Computed values

Calculations on a neutral V_Sr center in Sr₃Sc(BO₃)₃ (R3̄, #148) (Sr-rich chemical potentials) with r2SCAN yield a formation enthalpy of 10.18 eV.

Calculations on a (301̄)-oriented surface of LaY₃Se₆ (P2₁/m, #11) (outermost layer Se, subsurface 2 Se) with r2SCAN+rVV10 yield a surface energy of 0.70 J/m².

Calculations on a (0001)-oriented surface of Zr₅CuBi₃ (P6₃/mcm, #193) (outermost layer half a layer of Zr₂Cu, subsurface Zr₃Bi₃) with r2SCAN yield a surface energy of 1.29 J/m².

Calculations on a (011̄2)-oriented surface of Ba₂La₂ZnW₂O₁₂ (R3̄, #148) (outermost layer O, subsurface La) with r2SCAN yield a surface energy of 0.92 J/m².

With r2SCAN, we obtain for a (100)-oriented surface of cristobalite-type BAsO₄ (I4̄, #82) (outermost layer O, subsurface O, from the bulk band edges) an ionization energy of 10.35 eV.

Calculations on the (S_O + Ti_Ga) complex in β-Ga₂O₃ (C2/m, #12) with r2SCAN (remark: S_O–Ti_Ga(+5) may not be converged) yield a metastable (4+/5+) CTL above the VBM of 0.42 eV.

With r2SCAN, we obtain for the (001) surface of Na3(HSO4)(SO4) (P21/c) (ending in O over Na (out of NaO), O (out of NaO) and SO) a mean in-plane tensile surface stress of 0.1 N/m.

Calculations on migration of the Sn_La–V_La pair in hexagonal La₂O₃ (charge state -2) with HSE06 yield a migration energy for two-dimensional diffusion in the (0 0 1) plane of 1.41 eV and a highest transition-state energy among solute hops of 1.41 eV.

With r2SCAN, we obtain for the (Ga_Mg + Hᵢ) complex in MgO (Fm3̄m, #225) a complex binding energy (Ga_Mg (q = +1) + Hᵢ (q = +1) ⇌ (Ga_Mg-Hᵢ) (q = +2), isolated defects minus complex) of -0.35 eV, a complex binding energy (Ga_Mg (q = +1) + Hᵢ (q = -1) ⇌ (Ga_Mg-Hᵢ) (q = 0), isolated defects minus complex) of 1.15 eV and a complex binding energy (Ga_Mg (q = -1) + Hᵢ (q = -1) ⇌ (Ga_Mg-Hᵢ) (q = -2), isolated defects minus complex) of 0.04 eV.

With r2SCAN+rVV10 with HSE06 band edges, we obtain for a V_Sn center in Li₂SnSe₃ (Cc, #9) a number of unpaired electrons per defect of charge +2 of 0.00, a number of unpaired electrons per defect of charge +1 of 1, a number of unpaired electrons per defect of charge 0 of 0.00 and a number of unpaired electrons per defect of charge -2 of 0.00.

Calculations on the (111) surface of LiRuIn2 (Fm-3m) (ending in Li over In) with r2SCAN yield an E_vac − E_F of 2.88 eV.

With r2SCAN+rVV10 with HSE06 band edges, we obtain for a V_Te center in defect chalcopyrite ZnGa₂Te₄ an emission FWHM at room temperature for electron capture in charge state +2 of 0.43 eV.